First-principles data

At the PET-OMat-S (machine-learned potential) level, Nb$_3$MoCu$_2$Al$_6$ (P3m1) shows a transverse wave speed c$_T$ in a polycrystalline solid of 3.918 km/s and a Θ$_D$ (elastic) of 523.5 K.

According to PET-OMat-S (machine-learned potential), In$_6$Al$_2$N$_4$AsP$_3$ (Cm) has a transverse wave speed c$_T$ in a polycrystalline solid of 2.125 km/s and a Θ$_D$ (elastic) of 254.8 K.

At the r2SCAN level, K$_2$HfHF$_5$ (Amm2) (remark: doubtful: two programs disagree under PBEsol) shows a transverse wave speed c$_T$ in a polycrystalline solid of 2.458 km/s.

At the PET-OMAD-S (machine-learned potential) level, CdAl4SbAsP2Se (Pm) shows a transverse wave speed c$_T$ in a polycrystalline solid of 2.815 km/s and a Θ$_D$ (elastic) of 325.4 K.

According to PBEsol, PdNi$_4$Cu$_4$ (I4/mmm) has a transverse wave speed c$_T$ in a polycrystalline solid of 2.747 km/s and a Θ$_D$ (elastic) of 409.1 K.

At the PET-OMat-S (machine-learned potential) level, FeCuSb$_2$Te$_2$ (Pmc2$_1$) (remark: not the ground state) shows a transverse wave speed c$_T$ in a polycrystalline solid of 1.395 km/s and a Θ$_D$ (elastic) of 151.7 K.

According to SevenNet-0 (machine-learned potential), KNaLi2Ti2Cr2Se8 (C2/m) has a transverse wave speed c$_T$ in a polycrystalline solid of 2.269 km/s and a Θ$_D$ (elastic) of 273.6 K.

According to PBEsol, TaNb$_2$Se$_3$ (R32) has a transverse wave speed c$_T$ in a polycrystalline solid of 2.947 km/s and a Θ$_D$ (elastic) of 378.7 K.